First-principles data

[DFT (r2SCAN)] InNbSSe in No. 156: minimum niobium–sulfur bond distance d_min = 2.48 Å, minimum niobium–selenium bond distance d_min = 2.59 Å, minimum indium–sulfur bond distance d_min = 2.77 Å
[DFT (r2SCAN)] CaCu4P3 in No. 123: first-neighbor distance r(P–P) = 2.24 Å, minimum copper–phosphorus bond distance d_min = 2.36 Å, minimum calcium–phosphorus bond distance d_min = 3.03 Å
[DFT (r2SCAN)] Au5BaGa2 in No. 71: minimum gold–gallium bond distance d_min = 2.52 Å, minimum barium–gold bond distance d_min = 3.47 Å
[r2SCAN+rVV10] C13H10N2O4 in No. 7: minimum hydrogen–nitrogen bond distance d_min = 1.02 Å, minimum hydrogen–oxygen bond distance d_min = 1.02 Å, minimum carbon–hydrogen bond distance d_min = 1.08 Å, minimum oxygen–nitrogen bond distance d_min = 1.23 Å, minimum carbon–oxygen bond distance d_min = 1.25 Å, first-neighbor distance r(C–C) = 1.37 Å
[r2SCAN+rVV10] K3MgBr6 in Cmc21: minimum magnesium–bromine bond distance d_min = 2.46 Å, first-neighbor distance r(Br–Br) = 3.08 Å, minimum potassium–bromine bond distance d_min = 3.16 Å
[r2SCAN+rVV10] C18H16ClNO in No. 4: minimum carbon–hydrogen bond distance d_min = 1.08 Å, first-neighbor distance r(C–C) = 1.34 Å, minimum carbon–nitrogen bond distance d_min = 1.44 Å, minimum oxygen–nitrogen bond distance d_min = 1.44 Å, minimum carbon–chlorine bond distance d_min = 1.74 Å
[DFT (r2SCAN)] AgF6ScTl2 in No. 225: minimum scandium–fluorine bond distance d_min = 2.01 Å, minimum silver–fluorine bond distance d_min = 2.39 Å, minimum thallium–fluorine bond distance d_min = 3.12 Å
[DFT (r2SCAN)] AgPd4 in No. 71: first-neighbor distance r(Pd–Pd) = 2.75 Å, first-neighbor distance r(Ag–Ag) = 2.79 Å
[DFT (r2SCAN)] B2Rh5Sc2Si in No. 127: minimum rhodium–boron bond distance d_min = 2.21 Å, minimum rhodium–silicon bond distance d_min = 2.56 Å, minimum scandium–boron bond distance d_min = 2.59 Å
[DFT (r2SCAN)] LaNiZn11 in No. 12: minimum nickel–zinc bond distance d_min = 2.49 Å, first-neighbor distance r(Zn–Zn) = 2.49 Å, minimum lanthanum–zinc bond distance d_min = 3.18 Å
[r2SCAN+rVV10] C7ClF4N in No. 29: minimum carbon–nitrogen bond distance d_min = 1.16 Å, minimum carbon–fluorine bond distance d_min = 1.33 Å, first-neighbor distance r(C–C) = 1.38 Å, minimum carbon–chlorine bond distance d_min = 1.70 Å
[DFT (r2SCAN)] IO12Tm6 in No. 148: minimum iodine–oxygen bond distance d_min = 2.01 Å, minimum thulium–oxygen bond distance d_min = 2.16 Å
[r2SCAN+U] CsBaPuBr6 in P-31c: minimum plutonium–bromine bond distance d_min = 2.89 Å, minimum barium–bromine bond distance d_min = 3.22 Å, minimum cesium–bromine bond distance d_min = 3.65 Å
[r2SCAN+rVV10] Ba3Sb3Sc in No. 14: minimum scandium–antimony bond distance d_min = 2.81 Å, minimum barium–antimony bond distance d_min = 3.42 Å
[r2SCAN+rVV10] BaHHgSb in No. 156: minimum mercury–hydrogen bond distance d_min = 1.90 Å, minimum barium–hydrogen bond distance d_min = 2.76 Å, minimum mercury–antimony bond distance d_min = 2.83 Å
[r2SCAN+rVV10] Pb2Se4Si in No. 14: minimum silicon–selenium bond distance d_min = 2.27 Å, minimum lead–selenium bond distance d_min = 2.89 Å